Task: estimate the PET-OMat-S (machine-learned potential) result for N substituting for S (site 2 of 6) in TaMo3S6Se2 [Pm] (1 in 12) (remark: doubtful: it includes the strain energy of another functional's geometry).
Answer: substitution energy E_sub 0.87 eV

Q: What does DFT (PBEsol) give for In2GaP2As [Imm2]?
A: The enthalpy of formation is -0.25 eV atom⁻¹.

Task: estimate the MACE-MPA-0 (machine-learned potential) result for the (010) surface of ScMnAu4 [C2/m] (3.6 Å film).
Answer: specific surface energy 1.10 J/m²

Q: What does DFT (PBEsol) give for Al at the Pt position (Al_Pt) in a sheet of platinum disulfide (14.3% Al doping) (remark: doubtful)?
A: The net spin magnetization integrated over the cell is 0.289 Bohr magnetons and the largest local magnetic moment (spin contribution) is 0.017 Bohr magnetons.

Q: What does r2SCAN meta-GGA give for a neutral O-site vacancy (V_O) in K₂CaC₂O₆ [No. 12] (33-atom supercell)?
A: The average outward breathing displacement of the defect's nearest neighbours is -0.296 Å and the largest displacement of a host atom is 0.364 Å.

Task: estimate the r2SCAN meta-GGA result for a neutral Ba-site vacancy (V_Ba) in Ba₃Ac [No. 194] (24-atom supercell).
Answer: mean density of states in a window of roughly ±0.4 eV centred on E_F 1.766 states/eV per atom

Task: estimate the r2SCAN meta-GGA result for Ga₃PAs₂ [No. 44].
Answer: volume 22.1 Å³/atom

Task: estimate the DFT-LDA result for Mg₂ZnCl₆ [No. 12].
Answer: volume 20.5 Å³/atom

Task: estimate the PET-OMat-S (machine-learned potential) result for a neutral Cr-site vacancy (V_Cr) in copper chromium diselenide [No. 160] (28-site supercell, all Δμ = 0 relative to the elemental phases).
Answer: defect formation enthalpy ΔH_f 1.51 eV

Task: estimate the WC result for SnGeSi₈C₁₀ [No. 1] (remark: doubtful: it includes the strain energy of another functional's geometry).
Answer: enthalpy of formation -0.06 eV atom⁻¹

Q: What does PET-MAD-S 1.6 (machine-learned potential) give for Ag₃Pd [No. 221]?
A: The Debye temperature derived from elastic moduli is 222.8 K.

Q: What does PET-OMat-S+D3(BJ) (machine-learned potential) give for Cs₅Sr₂BiSb₂ [No. 107]?
A: The Hill shear modulus is 8.33 GPa, the Hill Young's modulus E_H is 21.19 GPa, the highest Γ-point phonon frequency of the simulation cell is 118.2 1/cm, the ΔH_mix relative to Cs₅Sr₂Sb₃ (I4/mmm) and Cs₅Sr₂Bi₃ (I4/mmm) is 5.564 meV/atom, the polycrystalline Poisson's ratio ν (Hill average) is 0.272 and the longitudinal wave speed c_L in a polycrystal is 2.454 km/s.